First-principles data

1. α-LiErO$_{2}$: hybrid DFT (HSE06) (remark: 4f levels left out) theoretical minimum direct band gap 6.06 eV